First-principles data

formula & case & method & remark & formation energy at the most stable site (charge +2) [eV] & formation energy at the most stable site (charge 0) [eV] \\
\hline
vacant O site in amorphous In–Ga oxide (In:Ga = 1:1) & 180-atom model no. 5, EF = E_CBM, chemical potential from ½O2 & DFT-HSE06 & a learned potential made the glass; not checked against measurements & 2.11 & 2.55 \\